Q: What does SevenNet-0 (machine-learned potential) give for monoclinic ordered Sn₀.₅Si₀.₅O₂ (Cc) (-0.5% uniaxial deformation along [100])?
A: The atomic volume is 22.0 Å3/atom.

Task: estimate the PET-MAD-S 1.6+D3(BJ) (machine-learned potential) result for cubic TiGeSi₄N₈ (F4̄3m).
Answer: polycrystalline P-wave velocity 10.48 km s⁻¹, transverse elastic wave velocity in the polycrystal 6.233 km s⁻¹ and Debye temperature (elastic) 992.9 K